Calculated properties

| Formula | Symmetry | Case | Theory | Remark | Result |
|---|---|---|---|---|---|
| sapphire (Al₂O₃) | - | Zr_Al, q = +1, without phonon-carrier scattering, orientational average | HSE06 (partly with r2SCAN force constants) + T-matrix and Boltzmann transport | the same calculation in r2SCAN missed its lab check on dopants that give free carriers; the defect's scattering is probably a little low | phonon thermal conductivity at 300 K and a defect density of 1 × 10¹⁷ cm⁻³ 37.3 W/(m·K); κ_lat(300 K) at a defect concentration of 1×10¹⁸ cm⁻³ 37.1 W/(m·K); lattice thermal conductivity at 300 K for a defect concentration of 1 × 10¹⁹ cm⁻³ 35.5 W/(m·K); phononic thermal conductivity at 300 K with 1 × 10²⁰ defects per cubic centimeter 27.7 W/(m·K); phonon thermal conductivity at 300 K and a defect density of 1 × 10²¹ cm⁻³ 14.0 W/(m·K) |
| 3C-SiC | F4̄3m | Co_Si, charge +1, defect conc. 1E20 cm-3, w/o free-carrier scattering | HSE06 (partly with r2SCAN force constants) + T-matrix and Boltzmann transport | the same calculation in r2SCAN missed its lab check on dopants that give free carriers; may not be converged in the phonon mesh; from a small supercell, whose images affect the defect strongly | phonon thermal conductivity at 300 K with the defect's mass mismatch but unchanged force constants 323 W/(m·K) |
| C | Fd3̄m | Cr_C, uncharged, 2 unpaired e⁻ | PBEsol (partly with r2SCAN force constants) + T-matrix and Boltzmann transport | the same calculation in r2SCAN missed its lab check; leaves out scattering by the defect's spin or reorientation; rough, as it's largely extrapolated to long waves; from a small supercell, whose images affect the defect strongly | phonon thermal conductivity at 300 K and a defect density of 1 × 10²¹ cm⁻³ 171 W/(m·K) |
| beta-Ga₂O₃ | - | Fe_Ga, octahedral Ga site, charge +2, 3 unpaired electrons, no free-carrier scattering, 1e20 defects/cm³, averaged over directions | PBEsol (partly with r2SCAN force constants) + T-matrix and Boltzmann transport | the same calculation in r2SCAN missed its lab check on dopants that give free carriers; the defect's scattering is probably a little low; leaves out scattering by the defect's spin or reorientation; the change in the bonds probably reaches beyond the atoms calculated; sensitive to a small gap between the defect's levels | κL (300 K, defect IFC perturbation only) 14.8 W/(m·K) |
| bixbyite In₂O₃ | - | Ni_In, 1 × 10²⁰ cm⁻³ defects in the +1 charge state on S₆ indium sites, excluding phonon scattering by free carriers | r2SCAN + T-matrix and Boltzmann transport | this method missed its lab check on dopants that give free carriers; the defect's scattering is probably a little low; the change in the bonds probably reaches beyond the atoms calculated | κL (300 K, boundary MFP 20 nm) 3.56 W/(m·K); κL (300 K, boundary MFP 100 nm) 5.92 W/(m·K); κL (300 K, boundary MFP 1000 nm) 9.96 W/(m·K) |
| wurtzite ZnO | P63mc | La on Zn's site, charge +1, no free-carrier scattering, 1e20 defects/cm³, averaged over directions | PBEsol (partly with r2SCAN force constants) + T-matrix and Boltzmann transport | the same calculation in r2SCAN missed its lab check on dopants that give free carriers | phonon thermal conductivity at 300 K with the defect's mass mismatch but unchanged force constants 35.6 W/(m·K) |
| ZnInGaO₄ | R3m | Li_Zn, ordered host, defect charge -1, defect density 1E20/cm³, carrier scattering of phonons omitted, direction-averaged | HSE06 (partly with r2SCAN force constants) + T-matrix and Boltzmann transport | the same calculation in r2SCAN missed its lab check on dopants that give free carriers; the defect's scattering is probably a little low; the real, disordered material conducts heat much less well | κL (300 K, boundary MFP 20 nm) 5.32 W/(m·K); κL (300 K, boundary MFP 100 nm) 9.35 W/(m·K); κL (300 K, boundary MFP 1000 nm) 16.0 W/(m·K) |
| c-Si | - | Znᵢ, zero net charge | r2SCAN + T-matrix and Boltzmann transport | this method missed its lab check | phonon thermal conductivity at 300 K and a defect density of 1 × 10¹⁷ cm⁻³ 164 W/(m·K); κ_lat(300 K) at a defect concentration of 1×10¹⁸ cm⁻³ 159 W/(m·K); lattice thermal conductivity at 300 K for a defect concentration of 1 × 10¹⁹ cm⁻³ 133 W/(m·K); phononic thermal conductivity at 300 K with 1 × 10²⁰ defects per cubic centimeter 75.9 W/(m·K); phonon thermal conductivity at 300 K and a defect density of 1 × 10²¹ cm⁻³ 28.5 W/(m·K) |
| wurtzite AlN | - | Siᵢ, charge state +4, free-carrier scattering neglected, defect concentration 1 × 10²⁰ cm⁻³, directionally averaged | r2SCAN + T-matrix and Boltzmann transport | this method missed its lab check on dopants that give free carriers; the defect's scattering is probably a little low; rough, as an atom is too loosely held to be harmonic | κL (300 K, boundary MFP 20 nm) 22.9 W/(m·K); κL (300 K, boundary MFP 100 nm) 41.8 W/(m·K); κL (300 K, boundary MFP 1000 nm) 67.3 W/(m·K) |
| zinc-blende InAs | F4̄3m | H_As, 1×10²⁰ cm⁻³ defects in the +2 charge state, H displaced on relaxation into an interstitial–vacancy-like pair, without phonon–carrier scattering | HSE06 (partly with r2SCAN force constants) + T-matrix and Boltzmann transport | the same calculation in r2SCAN missed its lab check on dopants that give free carriers; the defect's scattering is probably a little low | κL (300 K, boundary MFP 20 nm) 2.30 W/(m·K); κL (300 K, boundary MFP 100 nm) 3.74 W/(m·K); κL (300 K, boundary MFP 1000 nm) 5.81 W/(m·K) |
| zinc-blende GaSb | F-43m | Al on Ga's site, neutral, 1e20 defects/cm³ | HSE06 (partly with r2SCAN force constants) + T-matrix and Boltzmann transport | the same calculation in r2SCAN missed its lab check | phonon thermal conductivity at 300 K with the defect's mass mismatch but unchanged force constants 37.1 W/(m·K); κL (300 K, defect IFC perturbation only) 40.2 W/(m·K) |
| zinc-blende Ge₀.₅Si₀.₅ | - | Se_Ge, ordered structure, +2 charge state, defect concentration 1×10²⁰ cm⁻³, electron-phonon scattering neglected | HSE06 (partly with r2SCAN force constants) + T-matrix and Boltzmann transport | the same calculation in r2SCAN missed its lab check on dopants that give free carriers; from a small supercell, whose images affect the defect strongly; the real, disordered material conducts heat much less well | κL (300 K, boundary MFP 20 nm) 9.52 W/(m·K); κL (300 K, boundary MFP 100 nm) 24.5 W/(m·K); κL (300 K, boundary MFP 1000 nm) 56.0 W/(m·K) |
| 3C-GaP | - | C_Ga, charge +1, defect conc. 1E20 cm-3, w/o free-carrier scattering | PBEsol (partly with r2SCAN force constants) + T-matrix and Boltzmann transport | the same calculation in r2SCAN missed its lab check on dopants that give free carriers; the defect's scattering is probably a little low | κL (300 K, defect IFC perturbation only) 61.1 W/(m·K) |
| zinc-blende GaAs | - | Cu_Ga, charge -2, defect conc. 1E20 cm-3, w/o free-carrier scattering | r2SCAN + T-matrix and Boltzmann transport | this method missed its lab check on dopants that give free carriers; the defect's scattering is probably a little low; the change in the bonds probably reaches beyond the atoms calculated | κL (300 K, defect IFC perturbation only) 34.3 W/(m·K) |
| wurtzite GaN | P63mc | Ti on Ga's site, charge +1, no free-carrier scattering, averaged over directions | PBEsol (partly with r2SCAN force constants) + T-matrix and Boltzmann transport | the same calculation in r2SCAN missed its lab check on dopants that give free carriers; the defect's scattering is probably a little low; from a small supercell, whose images affect the defect strongly | phonon thermal conductivity at 300 K and a defect density of 1 × 10¹⁷ cm⁻³ 224 W/(m·K); κ_lat(300 K) at a defect concentration of 1×10¹⁸ cm⁻³ 223 W/(m·K); lattice thermal conductivity at 300 K for a defect concentration of 1 × 10¹⁹ cm⁻³ 215 W/(m·K); phononic thermal conductivity at 300 K with 1 × 10²⁰ defects per cubic centimeter 168 W/(m·K); phonon thermal conductivity at 300 K and a defect density of 1 × 10²¹ cm⁻³ 81.6 W/(m·K) |
| diamond-cubic Ge | - | Zn_Ge, charge -2, defect conc. 1E20 cm-3, w/o free-carrier scattering | HSE06 (partly with r2SCAN force constants) + T-matrix and Boltzmann transport | the same calculation in r2SCAN missed its lab check on dopants that give free carriers | κL (300 K, boundary MFP 20 nm) 7.51 W/(m·K); κL (300 K, boundary MFP 100 nm) 15.4 W/(m·K); κL (300 K, boundary MFP 1000 nm) 27.8 W/(m·K) |